First-principles data

compound & space group & case & functional & remark & result \\
\hline
monoclinic HfO2 & P21/c, monoclinic & sodium atom occupying a hafnium lattice site, net spin 1 μB at charge -2 and 0 μB at charge -3 & r2SCAN & one charge is never the lowest (negative U); from an extrapolated curve; such values missed their lab check & relaxation energy in charge state -2, from the equilibrium geometry of charge state -3 0.95 eV; electron–phonon coupling strength (Huang–Rhys factor) in charge state -2, from the geometry of charge state -3 29 \\
beta-N4Si3 & P63/m, hexagonal & gold atom occupying a silicon lattice site, net spin 1 μB at charge -2 and 0 μB at charge -3 & HISS & such values missed their lab check & relaxation energy in charge state -2, from the equilibrium geometry of charge state -3 1.08 eV; electron–phonon coupling strength (Huang–Rhys factor) in charge state -2, from the geometry of charge state -3 59; effective phonon frequency ħΩ for charge state -2 in the -2/-3 configuration coordinate diagram 15 meV; relaxation energy in charge state -3, from the equilibrium geometry of charge state -2 0.84 eV; electron–phonon coupling strength (Huang–Rhys factor) in charge state -3, from the geometry of charge state -2 50; effective phonon frequency ħΩ for charge state -3 in the -2/-3 configuration coordinate diagram 13 meV \\
diamond cubic Si & - & complex formed by a copper interstitial defect and substitutional carbon, net spin 0 μB at charge +1 and 1 μB at charge 0 & HSE06 & one charge is never the lowest (negative U); the pair isn't bound at some charges; such values missed their lab check & relaxation energy in charge state +1, from the equilibrium geometry of charge state 0 0.03 eV; electron–phonon coupling strength (Huang–Rhys factor) in charge state +1, from the geometry of charge state 0 0.81; effective phonon frequency ħΩ for charge state +1 in the +1/0 configuration coordinate diagram 34 meV; relaxation energy in charge state 0, from the equilibrium geometry of charge state +1 0.02 eV; electron–phonon coupling strength (Huang–Rhys factor) in charge state 0, from the geometry of charge state +1 0.74; effective phonon frequency ħΩ for charge state 0 in the +1/0 configuration coordinate diagram 31 meV \\
alpha-quartz O2Si & P3221, trigonal & complex formed by a hydrogen interstitial defect and a gallium atom occupying a silicon lattice site, net spin 1 μB at charge -1 and 0 μB at charge -2, in a metastable form at charge -1 & DD-r2SCAN & one charge is never the lowest (negative U); the pair isn't bound at some charges; such values missed their lab check & relaxation energy in charge state -1, from the equilibrium geometry of charge state -2 2.77 eV; relaxation energy in charge state -2, from the equilibrium geometry of charge state -1 2.60 eV \\
4H-SiC & P63mc & Se on C's site, on the hexagonal site of C, net spin 1 μB at charge +1 and 0 μB at charge 0 & HSE06 & such values missed their lab check & relaxation energy in charge state +1, from the equilibrium geometry of charge state 0 0.54 eV; electron–phonon coupling strength (Huang–Rhys factor) in charge state +1, from the geometry of charge state 0 10; effective phonon frequency ħΩ for charge state +1 in the +1/0 configuration coordinate diagram 48 meV; relaxation energy in charge state 0, from the equilibrium geometry of charge state +1 0.33 eV; electron–phonon coupling strength (Huang–Rhys factor) in charge state 0, from the geometry of charge state +1 5.6; effective phonon frequency ħΩ for charge state 0 in the +1/0 configuration coordinate diagram 49 meV \\
GaInO4Zn & P2/m, monoclinic & iridium atom occupying a gallium lattice site, with its cations ordered, net spin 1 μB at charge +3 and 0 μB at charge +2 & DD-r2SCAN & such values missed their lab check & relaxation energy in charge state +3, from the equilibrium geometry of charge state +2 0.82 eV; electron–phonon coupling strength (Huang–Rhys factor) in charge state +3, from the geometry of charge state +2 20; effective phonon frequency ħΩ for charge state +3 in the +3/+2 configuration coordinate diagram 33 meV; relaxation energy in charge state +2, from the equilibrium geometry of charge state +3 0.91 eV; electron–phonon coupling strength (Huang–Rhys factor) in charge state +2, from the geometry of charge state +3 23; effective phonon frequency ħΩ for charge state +2 in the +3/+2 configuration coordinate diagram 34 meV \\
zinc-blende GaAs & F-43m & vacancy of As, net spin 0 μB at charge +3 and 1 μB at charge +2 & HISS & one charge is never the lowest (negative U); such values missed their lab check & relaxation energy in charge state +3, from the equilibrium geometry of charge state +2 0.42 eV; electron–phonon coupling strength (Huang–Rhys factor) in charge state +3, from the geometry of charge state +2 31; effective phonon frequency ħΩ for charge state +3 in the +3/+2 configuration coordinate diagram 13 meV; relaxation energy in charge state +2, from the equilibrium geometry of charge state +3 0.31 eV; electron–phonon coupling strength (Huang–Rhys factor) in charge state +2, from the geometry of charge state +3 25; effective phonon frequency ħΩ for charge state +2 in the +3/+2 configuration coordinate diagram 12 meV \\
wurtzite GaN & P63mc & Na on Ga's site, net spin 3 μB at charge +1 and 2 μB at charge 0 & HISS & the spin is unsure; such values missed their lab check & relaxation energy in charge state +1, from the equilibrium geometry of charge state 0 0.67 eV; electron–phonon coupling strength (Huang–Rhys factor) in charge state +1, from the geometry of charge state 0 17; effective phonon frequency ħΩ for charge state +1 in the +1/0 configuration coordinate diagram 35 meV; relaxation energy in charge state 0, from the equilibrium geometry of charge state +1 0.72 eV; electron–phonon coupling strength (Huang–Rhys factor) in charge state 0, from the geometry of charge state +1 17; effective phonon frequency ħΩ for charge state 0 in the +1/0 configuration coordinate diagram 38 meV \\
sapphire (Al2O3) & - & sulfur atom occupying an oxygen lattice site, net spin 1 μB at charge +5 and 0 μB at charge +4 & DD-r2SCAN & it has rearranged away from the named sites; an unsure charge correction; such values missed their lab check & relaxation energy in charge state +5, from the equilibrium geometry of charge state +4 1.64 eV; electron–phonon coupling strength (Huang–Rhys factor) in charge state +5, from the geometry of charge state +4 33; effective phonon frequency ħΩ for charge state +5 in the +5/+4 configuration coordinate diagram 43 meV; relaxation energy in charge state +4, from the equilibrium geometry of charge state +5 1.57 eV; electron–phonon coupling strength (Huang–Rhys factor) in charge state +4, from the geometry of charge state +5 25; effective phonon frequency ħΩ for charge state +4 in the +5/+4 configuration coordinate diagram 56 meV \\
C & Fd-3m, cubic & substitutional copper, net spin 2 μB at charge -1 and 1 μB at charge -2 & HISS & such values missed their lab check & relaxation energy in charge state -1, from the equilibrium geometry of charge state -2 0.16 eV; electron–phonon coupling strength (Huang–Rhys factor) in charge state -1, from the geometry of charge state -2 3.2; effective phonon frequency ħΩ for charge state -1 in the -1/-2 configuration coordinate diagram 49 meV; relaxation energy in charge state -2, from the equilibrium geometry of charge state -1 0.16 eV; electron–phonon coupling strength (Huang–Rhys factor) in charge state -2, from the geometry of charge state -1 3.2; effective phonon frequency ħΩ for charge state -2 in the -1/-2 configuration coordinate diagram 52 meV \\